Simulation summary

When the reaction Si(OH)(OtBu)3 → Si(OH)(OtBu)2* + OtBu* (Si(OH)(OtBu)3 = tris(tert-butoxy)(hydroxy)silane) at a full inhibitor layer of (dimethylamino)trimethylsilane (bound by SiMe3(NMe2) → SiC5H14N* + ½ H2; 2.0 per nm²) on clean tungsten (110) surface (lateral cell area 1.48 nm², under 10 Pa of gas) is calculated with transition-state theory on rev-vdW-DF2//r²SCAN+rVV10 (remark: not checked against measurements; from a constrained structure, not a true saddle; the inhibitors move aside, over an unknown barrier; with estimated vibrations), the base-10 logarithm of the unimolecular rate constant from the adsorbed state in s⁻¹ at 250 °C is -53.4. When the reaction O-H* + Ru(PhEt)(Et-chd) → O-Ru(PhEt)(Et-chd·H)* (Ru(PhEt)(Et-chd) = (1-ethyl-1,4-cyclohexadiene)(ethylbenzene)ruthenium) on α-cristobalite SiO2(101) with 4.9 single silanols per nm² (1.63 nm² cell, gas at 10 Pa) is calculated with transition-state theory on r²SCAN+rVV10 (remark: this method missed its lab check on sticking probabilities; a lower path may exist; the product can fall back, so it assumes a further step that takes 1 s), the log10(net TOF / s⁻¹) at 150 °C, without competing reactions is -9.9, the log10(net TOF / s⁻¹) at 250 °C, without competing reactions is -11.0, the log10(net TOF / s⁻¹) at 350 °C, without competing reactions is -11.8 and the log10(net TOF / s⁻¹) at 450 °C, without competing reactions is -12.3. We ran rev-vdW-DF2//r²SCAN+rVV10 on bis(ethylcyclopentadienyl)ruthenium adsorbed on a full inhibitor layer of phenol (bound by phenol → C6H5O* + H*; 1.7 per nm²), less one molecule per cell, on a-Si3N4 slab terminated by NH2 (4.3 nm⁻²) and NH (4.3 nm⁻²) (slab cell with a surface area of 1.16 nm²) (remark: not checked against measurements; one patch of a glass that a learned potential made; the slab has a lower form) and found that its molecular adsorption energy (negative if bound) is -1.11 eV. When Mo(CO)6 adsorbed on a full inhibitor layer of octylphosphonic acid (bound by OctPO3H2 → PC8H18O3* + ½ H2; 5.9 per nm²), less one molecule per cell, on clean molybdenum (110) surface (slab cell with a surface area of 1.54 nm²) is calculated with rev-vdW-DF2//r²SCAN+rVV10 (remark: not checked against measurements; the reference layer relaxed to a lower form), the molecular adsorption energy (negative if bound) is -0.50 eV. We ran rev-vdW-DF2//r²SCAN+rVV10 on the reaction CoCp(CO)2 → Co(C5H5)(CO)* + CO (CoCp(CO)2 = dicarbonyl(cyclopentadienyl)cobalt) on a-HfO2 (6.7 OH/nm²) (slab cell with a surface area of 1.19 nm²) (remark: r2SCAN+rVV10 missed its lab check on barriers; a higher saddle may lie on the way; one patch of a glass that a learned potential made; other bonds change too; the saddle may be that of another motion) and found that its transition-state energy relative to the adsorbed state is 1.69 eV and its transition-state energy referenced to the reactants at infinite separation is 0.90 eV. When (1-ethyl-1,4-cyclohexadiene)(ethylbenzene)ruthenium adsorbed on native oxide of tungsten, modeled as amorphous WO3 with 4.1 OH per nm² (lateral cell area 1.46 nm², under 10 Pa of gas) is calculated with transition-state theory on r²SCAN+rVV10 (remark: not checked against measurements; an electron probably moves on adsorption; crowded by its periodic images; one patch of a glass that a learned potential made; the adsorbed molecule is an ion), the base-10 logarithm of the equilibrium fractional coverage of the intact adsorbate at 250 °C, without reactions is -3.2. When the initial uptake of (cyclopentadienyl)tris(dimethylamido)hafnium with no inhibitor on clean Ir(111) compared with amorphous SiO2 with an OH density of 4.1 nm⁻² (gas-phase precursor at a pressure of 10 Pa) is calculated with transition-state theory on rev-vdW-DF2//r²SCAN+rVV10 (no better than guessing on published processes) (remark: this method missed its lab check on sticking probabilities; first steps on ideal surfaces, not a film's selectivity; one patch of a glass that a learned potential made; the slab has a lower form; this approach missed its lab check on selectivity; uptake on Ir(111) may be too high), the log10(R_Ir(111)/R_SiO2) for uptake at 150 °C is 0.0, the log10(R_Ir(111)/R_SiO2) for uptake at 250 °C is 0.0 and the log10(R_Ir(111)/R_SiO2) for uptake at 350 °C is 0.0. We ran transition-state theory on r²SCAN+rVV10 on the reaction Mo(CO)6 → Mo(CO)5* + CO* on Co(0001) with 1 ML of H in fcc hollow sites (lateral cell area 0.84 nm², under 10 Pa of gas) (remark: this method missed its lab check on sticking probabilities; another reaction may be faster; the product can fall back, so it assumes a further step that takes 1 s) and found that its log10(net TOF / s⁻¹) at 150 °C, without competing reactions is -11.6, its log10(net TOF / s⁻¹) at 250 °C, without competing reactions is -12.0, its log10(net TOF / s⁻¹) at 350 °C, without competing reactions is -12.3 and its log10(net TOF / s⁻¹) at 450 °C, without competing reactions is -12.5.